First-principles data

Interstitial Pt in β-Si3N4 (space group P63/m) (charge +1, spin 1/2, about Ci symmetry, nucleus: Si with 4 N at 1.71 to 1.77 Å, 2.82 Å from the atom with the most spin, mean of 2 alike) was studied in r2SCAN on HSE06 geometries (remark: the isotropic part lacks core polarization), where its ²⁹Si Fermi contact term equals 1.54 MHz and its ²⁹Si anisotropic HFCC A$_{aniso}$ (A∥ = A$_{iso}$ + 2A_aniso) equals -0.56 MHz.